Computed values

- beta-Ga₂O₃ [#12], O vacancy, neutral defect on a four-coordinate oxygen site, orientationally averaged: HSE06 (partly with r2SCAN force constants) + T-matrix and Boltzmann transport (remark: the same calculation in r2SCAN missed its lab check; a lower structure may have been missed; this charge state may not be the stable one) threshold defect concentration (lowering the lattice thermal conductivity at 300 K by 10%) 5.3e+19 cm⁻³
- alpha-Al2O3 [R-3c], H on O's site, charge -1, H relaxed off the site, like an interstitial beside a vacancy, no free-carrier scattering, averaged over directions: r2SCAN + T-matrix and Boltzmann transport (remark: this method missed its lab check on dopants that give free carriers; the defect's scattering is probably a little low) threshold defect concentration (lowering the lattice thermal conductivity at 300 K by 10%) 3e+19 cm⁻³, threshold defect concentration (lowering the lattice thermal conductivity at 300 K by 50%) 4.6e+20 cm⁻³